Calculated properties

## InAuSb2 [P-4m2]
DFT (PBE) results
bulk modulus: 44 GPa